Cs6Cl5F (C2/m) / HSE06 / calculated E$_g$ (direct) 6.26 eV / calculated E$_g$ (with SOC) 6.23 eV
LaCeZn2As2O2 (P4mm) / r2SCAN / crystal density 6.56 g/cm3
C8H16N2O6Zn (P21/c) / r2SCAN+rVV10 / calculated E$_g$ (direct) 4.74 eV
Mg$_2$CrH$_6$ (Fm$\bar{3}$m) / r2SCAN / d$_{NN}$(Cr–H) 1.66 Å / d$_{NN}$(Mg–H) 2.34 Å
Sc$_5$AuGa$_4$ (P4/mmm) / r2SCAN / width of the hyperbolic region 0.00 eV / average interband contribution to Im(ε) in the 800–2500 nm range 39
Sr2MgPd2Zn (Ibam) / r2SCAN / interband ε$_2$ at 3 eV 7.3 / interband ε$_2$ at 5 eV 2.5
V$_4$Cr$_3$Al (P4/mmm) / r2SCAN / absorption cross section per particle volume (C$_{abs}$/V) for a small sphere immersed in water, 400 to 700 nm 7.2 μm²/μm³ / absorption cross section per particle volume (C$_{abs}$/V) for a small sphere immersed in water, 700 to 1350 nm 4.4 μm²/μm³
Li$_4$Fe$_3$Sb(PO$_4$)$_4$ (P1) / r2SCAN+U / E$_{hull}$ 73 meV per atom / crystal density 3.70 g/cm3 / heat of formation with spin-orbit effects included -2.255 eV per atom